Substitutional Cu on the Zn site in zincite (ZnO) (charge 0, spin 1/2, about Cs symmetry, nucleus: Zn with 4 O at 1.96 to 1.99 Å, 3.17 Å from the atom with the most spin, mean of 2 alike) was studied in HSE06 (remark: its structure isn't quite that of the measured centre), where its ⁶⁷Zn quadrupolar coupling constant C<sub>Q</sub> equals -3.74 MHz, its asymmetry parameter η equals 0.57, its spin density integrated over the atom's Voronoi cell equals 0.001 electrons and its d-orbital spin population in the atom's PAW sphere equals 0.001 electrons.